DFT results

[CCSD(T)//ωB97X-D3(BJ)] gas-phase dissociative electron attachment e⁻ + BCl3(NCMe) → BCl2(NCMe) + Cl⁻, NCMe: acetonitrile (remark: not checked against measurements): thermochemical onset at 0 K = 0.21 eV
[ωB97M-V//ωB97X-D3(BJ)] gas-phase dissociative ionization e⁻ + BH(OMe)2 → B(OMe)2⁺ + H + 2 e⁻ (remark: not checked against measurements): thermochemical onset at 0 K = 10.49 eV
[B2GP-PLYP-D3(BJ)//ωB97X-D3(BJ)] gas-phase dissociative ionization e⁻ + HfF4(OMe2) → HfF3(OMe2)⁺ + F + 2 e⁻ (remark: not checked against measurements): thermochemical onset at 0 K = 12.58 eV
[CCSD(T)//ωB97X-D3(BJ)] gas-phase dissociative electron attachment e⁻ + Hf(OEt)2 → Hf(OEt) + OEt⁻ (remark: not checked against measurements): thermochemical onset at 0 K = 3.63 eV
[r2SCAN-D4//ωB97X-D3(BJ)] gas-phase dissociative ionization e⁻ + TeEtF → TeF⁺ + C2H5 + 2 e⁻ (remark: not checked against measurements): thermochemical onset at 0 K = 11.15 eV
[CCSD(T)//ωB97X-D3(BJ)] ion-pair production in the gas phase (e + RuO2Br → RuOBr⁺ + O⁻ + e) (remark: not checked against measurements; some of this molecule's thresholds have a large triples correction; a ground state's spin is unsure): thermochemical onset at 0 K = 12.71 eV
[PBE0-D3(BJ)//ωB97X-D3(BJ)] gas-phase ion-pair formation e⁻ + Co(OMe)2 → Co(OMe)⁻ + OCH3⁺ (rearranged) + e⁻ (remark: not checked against measurements): thermochemical onset at 0 K = 9.91 eV
[PBE0-D3(BJ)//ωB97X-D3(BJ)] gas-phase dissociative ionization e⁻ + C6H5Br → C6H4Br (SMILES Brc1[c]cccc1) + H⁺ + 2 e⁻, parent molecule: bromobenzene: thermochemical onset at 0 K = 18.35 eV
[r2SCAN-D4//ωB97X-D3(BJ)] fragmentation of gas-phase CH2FCH=CH2 into neutral CH2FCHCH and the atomic hydrogen anion upon electron capture, parent molecule: 3-fluoropropene (remark: not checked against measurements): thermochemical onset at 0 K = 3.86 eV
[r2SCAN-D4//ωB97X-D3(BJ)] gas-phase dissociative electron attachment e⁻ + Se(vinyl)2 → Se(vinyl)⁻ + C2H3 (remark: not checked against measurements): thermochemical onset at 0 K = 0.81 eV
[B2GP-PLYP-D3(BJ)//ωB97X-D3(BJ)] gas-phase ion-pair formation e⁻ + In(CH2SiMe3)Cl2 → InCl2⁻ + CH2SiMe3⁺ (rearranged) + e⁻ (remark: not checked against measurements): thermochemical onset at 0 K = 5.90 eV
[r2SCAN-D4//ωB97X-D3(BJ)] gas-phase dissociative ionization e⁻ + CH3CHFCH3 → iPr + F⁺ + 2 e⁻, parent molecule: 2-fluoropropane: thermochemical onset at 0 K = 22.23 eV